First-principles data

[HSE06+TS (on r²SCAN+rVV10's structures)] beta-vanadia, scheme: MBD-FI, parts: layers: HSE06 exfoliation energy E_exf with TS dispersion correction = 37.3 meV/Å²